Simulation summary

## ClF₃ on Si₀.₅Ge₀.₅(100)-(2×1):H, one H on every dimer atom, coverage 0.82 per nm², intact
r2SCAN+rVV10 results
remark: one random arrangement of the alloy; at best metastable, as a reacted form is lower in r2SCAN+rVV10
shortest Cl_ads–H_surf bond distance: 1.71 angstrom
largest Cl-F bond length change upon adsorption: 0.142 angstrom

## reaction Al(Cp)* → Al* + (Cp)* on Al-terminated θ-CuAl2(001) precovered with 10.9 Al per nm², 1.46 nm² cell
optB88-vdW//rev-vdW-DF2 results
remark: the same calculation in rev-vdW-DF2 missed its lab check on clean surfaces' barriers; it binds differently on the clean surface; the clean surface's value is doubtful
ΔE_a,app (covered − clean), with gas-phase reference states: -0.35 eV

## SiC in P6₃mc, #186, V substituting for Si at the (0001) stacking fault, (4,1) in Zhdanov notation,, 4H polytype, Zhdanov numbers counted towards the Si face, charge +1
r2SCAN (VASP) results
QTAIM charge of V in the site adjacent to the fault plane: 1.7 e
d_min(V–C) at the site closest to the fault plane: 1.920 angstrom
V off-site displacement (site nearest the fault plane): 0.00 angstrom
Bader charge of V far from the fault: 1.7 e
shortest V–C bond length far from the fault: 1.922 angstrom
off-site shift Δr(V) at a site remote from the fault: 0.04 angstrom

## free pair of neutral chlorine and germanium atoms, lowest electronic state found, spin-unrestricted
scalar-relativistic r2SCAN results
N_α − N_β at R = 0.2 Å: 1
N_α − N_β at R = 0.25 Å: 1
N_α − N_β at R = 0.3 Å: 1
N_α − N_β at R = 0.35 Å: 1
N_α − N_β at R = 0.4 Å: 1
N_α − N_β at R = 0.45 Å: 1